DFT results

InGaAl2N4 [I-42m] by HSE06 → lattice constant a 4.561 Å, lattice constant c 9.042 Å
LuNaPo₂ [R3̄m, no. 166] by HSE06 → lattice constant a 4.462 Å, lattice constant c 23.14 Å, density 7.692 g/cm³, mean distance to the nearest neighbour 3.175 Å, shortest distance between two atoms 3.131 Å
AsC₂SeTi₄ [P6̄m2, no. 187] by r2SCAN → lattice constant a 3.243 Å, lattice constant c 11.75 Å
ScIn4Ga3N8 [Cm], Cd substituting for In (site 2 of 4), 1 in 8 by r2SCAN → lattice constant a 12.42 Å, lattice constant b 3.380 Å, lattice constant c 11.89 Å, mean distance from the doped site to its 4 nearest neighbours 2.209 Å, change in volume per atom 0.169 %
Ba2Ir3AgSn4 [C222] by r2SCAN → lattice constant a 6.685 Å, lattice constant b 6.694 Å, lattice constant c 10.75 Å
Al₁₂W [Im3̄, no. 204], lithium at the aluminum position (LiAl), 1/48 substitution by r2SCAN → lattice constant a 7.543 Å, mean distance from the doped site to its 11 nearest neighbours 2.820 Å, change in volume per atom 0.162 %
ordered Pt₂Ge₀.₂Si₀.₈ [C2/m, no. 12] by r2SCAN → lattice constant a 20.66 Å, lattice constant b 5.591 Å, lattice constant c 4.104 Å, β of the conventional cell 97.12 °
Hf₂PdSi₂ [C2/m, no. 12] by r2SCAN → lattice constant a 10.19 Å, lattice constant b 3.912 Å, lattice constant c 9.430 Å, density 10.42 g/cm³, mean distance to the nearest neighbour 2.511 Å, β of the conventional cell 118.3 °